At the r²SCAN level, Hf6MnRu5 (Immm) shows a theoretical density of 13.55 g/cc, a formation energy with respect to competing phases of 19 meV per atom, an E_coh of 6.80 eV atom⁻¹ and a Fermi-level density of states of 0.20 per eV per atom.
According to r2SCAN+rVV10, SiB4CP4 (Cm) has a theoretical density of 3.03 g/cc, a formation energy with respect to competing phases of 52 meV per atom and an E_coh of 5.60 eV atom⁻¹.
At the r²SCAN level, Li4MoFe8 (I4/m) shows a theoretical density of 5.49 g/cc, a formation energy with respect to competing phases of 261 meV per atom, an E_coh of 3.53 eV atom⁻¹ and a Fermi-level density of states of 0.63 per eV per atom.
According to r2SCAN+rVV10, KPt2Te3 (R-3m) has a theoretical density of 7.67 g/cc, a formation energy with respect to competing phases of -13 meV per atom and an E_coh of 4.09 eV atom⁻¹.
According to r2SCAN+rVV10, tetrafluoroethene (P2_1/c) has a theoretical density of 2.39 g/cc, a formation energy with respect to competing phases of 428 meV per atom and an E_coh of 4.40 eV atom⁻¹.
According to r²SCAN, ZnTiTeO6 (P312) has a theoretical density of 5.59 g/cc, a formation energy with respect to competing phases of 46 meV per atom and an E_coh of 4.73 eV atom⁻¹.
At the r²SCAN level, SrBi7V8O32 (P1) (no spin) shows a theoretical density of 6.38 g/cc and an E_coh of 5.21 eV atom⁻¹.
According to r2SCAN+rVV10, LiAlSiTe4 (I-4) has a theoretical density of 4.45 g/cc, a formation energy with respect to competing phases of 11 meV per atom and an E_coh of 3.38 eV atom⁻¹.